Simulation summary

optB88-vdW predicts that Ni2PtCoSi4 (Pm, #6) (-0.8% strain applied along the [100] axis) has a DOS within ~0.2 eV of EF of 0.287 states/eV per atom.

PBE+rVV10L predicts that 1T-PtSe2 (P-3m1) has a DOS within ~0.2 eV of EF of 0.234 states/eV per atom.

r2SCAN gives HgPt3 (Pm-3m, #221) (biaxially strained by +0.8% in the (111) plane) a DOS within ~0.2 eV of EF of 0.946 states/eV per atom, a mean Fermi velocity ⟨vF⟩ of 4.023 10⁵ m/s, an E(ε) − E(0) of 1.021 meV/atom and an average of the two in-plane principal stresses (tension taken as positive) of 1.240 GPa.

PBE predicts that AgRu (P-6m2, #187) (remark: doubtful) has a DOS within ~0.2 eV of EF of 1.222 states/eV per atom, a mean Fermi velocity ⟨vF⟩ of 3.537 10⁵ m/s and a largest local spin magnetic moment μ_spin of 0.916 μ_B.

LDA gives rock-salt TiN (Fm-3m) a DOS within ~0.2 eV of EF of 0.394 states/eV per atom, a mean Fermi velocity ⟨vF⟩ of 7.445 10⁵ m/s, an isotropic shear modulus μ (Hill approximation) of 207.2 GPa, a Young's modulus E in the Hill approximation of 512.3 GPa, an elastic constant C11 of 692.2 GPa and an elastic constant C12 of 139.4 GPa. Experiment gives it a shear modulus of 176.2 GPa, a Young's modulus of 350 GPa, a C11 of 625 GPa (cubic) and a C12 of 165 GPa (cubic).

PBE predicts that SnSi3C2Ge2 (Amm2) has a DOS within ~0.2 eV of EF of 0.220 states/eV per atom.

PBE predicts that MnCoB2 (Pmn21) (+2.4% uniaxial strain along [001], other dimensions held) has a DOS within ~0.2 eV of EF of 0.509 states/eV per atom, a spin polarization near the Fermi level of -48.48 %, a largest local spin magnetic moment μ_spin of 1.861 μ_B, an E(ε) − E(0) of 6.435 meV/atom and a uniaxial tensile stress (negative in compression) of 10.54 GPa.

WC gives Mo2N (I41/amd) (-1.5% biaxial strain in the (001) plane) a DOS within ~0.2 eV of EF of 0.659 states/eV per atom.

r2SCAN predicts that NiPtCo2Si4 (Pm, #6) (+2.4% [010] uniaxial strain, lateral dimensions fixed) has a DOS within ~0.2 eV of EF of 0.175 states/eV per atom, an E(ε) − E(0) of 5.662 meV/atom and a uniaxial tensile stress (negative in compression) of 6.326 GPa.

PBEsol gives NiPdGe (P4/nmm, #129) a DOS within ~0.2 eV of EF of 0.163 states/eV per atom.

r2SCAN predicts that Sn4CuAu3 (P2/m, #10) (biaxially strained by -2.4% in the (010) plane) has a DOS within ~0.2 eV of EF of 0.313 states/eV per atom and an average of the two in-plane principal stresses (tension taken as positive) of -3.112 GPa.

r2SCAN predicts that RuNi2Si6 (P-3m1) (+4.5% shear strain between [11-20] and [1-100]) has a DOS within ~0.2 eV of EF of 0.243 states/eV per atom, an E(ε) − E(0) of 5.031 meV/atom and a σ_shear of 2.645 GPa.

LDA gives Ge2Ti2Te5 (P-3m1, #164) (+1% strain applied along the [11-20] axis) a DOS within ~0.2 eV of EF of 0.736 states/eV per atom.

PBEsol predicts that Co6WNb (P-6m2, #187) (biaxially strained by -1.2% in the (0001) plane) has a DOS within ~0.2 eV of EF of 0.960 states/eV per atom, an E(ε) − E(0) of 6.486 meV/atom and an average of the two in-plane principal stresses (tension taken as positive) of -7.423 GPa.

LDA gives GaMnY (P4/nmm, #129) a DOS within ~0.2 eV of EF of 0.899 states/eV per atom, a spin polarization near the Fermi level of -39.97 % and a largest local spin magnetic moment μ_spin of 2.763 μ_B.

PBEsol predicts that SnSi2CGe2 (Imm2, #44) (strained +4.5% in shear between [001] and [100]) has a DOS within ~0.2 eV of EF of 0.228 states/eV per atom, an E(ε) − E(0) of 5.393 meV/atom and a σ_shear of 2.165 GPa.

r2SCAN predicts that W2N (P-31m) (remark: doubtful) has a DOS within ~0.2 eV of EF of 0.496 states/eV per atom.

PBEsol gives Sn2CuAu5 (Pmm2, #25) a DOS within ~0.2 eV of EF of 0.296 states/eV per atom.

PBEsol gives PbTiGe2 (Pmm2) (on the lattice of PbSiGe2) a DOS within ~0.2 eV of EF of 0.637 states/eV per atom and a mean Fermi velocity ⟨vF⟩ of 2.555 10⁵ m/s.

PBE gives Ti3Hf2C5 (R-3m, #166) (biaxially strained by +1% in the (0001) plane) a DOS within ~0.2 eV of EF of 0.160 states/eV per atom, an E(ε) − E(0) of 3.541 meV/atom and an average of the two in-plane principal stresses (tension taken as positive) of 5.024 GPa.

WC gives PtBaSb (P-6m2, #187) a DOS within ~0.2 eV of EF of 0.677 states/eV per atom.

PBE+D3(BJ) gives BiInSr (P63/mmc, #194) a DOS within ~0.2 eV of EF of 0.488 states/eV per atom.

PBE gives VTaTe8 (P422, #89) (biaxially strained by +1.2% in the (110) plane) a DOS within ~0.2 eV of EF of 0.294 states/eV per atom, a spin polarization near the Fermi level of 1.86 %, a largest local spin magnetic moment μ_spin of 0.770 μ_B, an E(ε) − E(0) of 1.905 meV/atom and an average of the two in-plane principal stresses (tension taken as positive) of 0.820 GPa.

PBE predicts that InCuFeCr (P4mm, #99) (remark: not the ground state) has a DOS within ~0.2 eV of EF of 0.878 states/eV per atom, a mean Fermi velocity ⟨vF⟩ of 1.999 10⁵ m/s, a spin polarization near the Fermi level of -30.11 % and a largest local spin magnetic moment μ_spin of 2.608 μ_B.